Calculated properties

Task: estimate the r2SCAN result for Cu₃La₂MgZn₄ (#115).
Answer: average volume per atom 19.2 Å³ per atom